DFT results

Compound, Case, Theory, Remark, Harmonic wavenumber (intensity-weighted mean) [cm-1]
"SiO₂(101) (α-cristobalite, 4.9 single silanols/nm²)", "band of the bend of CH bonded to two C and Hf (the 5th highest in wavenumber of 5 such; 3 modes per cell) at the reacting site before the step O-Hf(C5H5)(NMe2)2* → O-HfH(C5H5)(NMe2)* + MeN=CH2 (earlier: HfCp(NMe2)3 binds at O-H and loses NMe2 as HNMe2), 1.6 nm² cell", GGA-PBEsol, such values missed their lab check in r2SCAN+rVV10, 791